* Li3NbO4 (space group I-43m): DFT-PBEsol formation energy from the elements -2.5 eV atom⁻¹
* orthorhombic CsRbGeCl$_{3}$Br (space group #38): DFT-r2SCAN formation energy from the elements -1.7 eV atom⁻¹
* Zr4Ta2SiC4 (space group C2/m): BEEF-vdW formation energy from the elements -0.6 eV atom⁻¹
* orthorhombic Zr$_{4}$TiSn$_{3}$O$_{16}$ (space group #25): DFT-HSE06 formation energy from the elements -2.8 eV atom⁻¹
* tetragonal RbAuC$_{2}$ (space group #123): PET-OMat-S (machine-learned potential) formation energy from the elements 0.1 eV atom⁻¹
* Rh3PtAl4 (space group P4/mmm): r2SCAN+SOC (remark: doubtful: it includes the strain energy of another functional's geometry) formation energy from the elements -1.1 eV atom⁻¹
* monoclinic ordered CuGaSe$_{0.5}$Te$_{1.5}$ (space group #8): DFT-PBEsol formation energy from the elements -0.3 eV atom⁻¹
* trigonal TiTaC (space group #156): WC (remark: doubtful: it includes the strain energy of another functional's geometry) formation energy from the elements -0.6 eV atom⁻¹
* hexagonal LaHBr$_{2}$ (space group #194), sheet, 1 layer: DFT (LDA) (remark: doubtful: it includes the strain energy of another functional's geometry) formation energy from the elements -1.9 eV atom⁻¹
* monoclinic ordered W$_{0.5}$Mo$_{0.5}$SeTe (space group #8), sheet, 1 layer: MACE-MPA-0+D3(BJ) (machine-learned potential) formation energy from the elements -0.3 eV atom⁻¹
* tetragonal DyIr₂Si₂ (space group #139): DFT-PBEsol formation energy from the elements -1.1 eV atom⁻¹
* monoclinic Y$_{2}$SnTe$_{4}$ (space group #12): DFT-PBEsol formation energy from the elements -1.1 eV atom⁻¹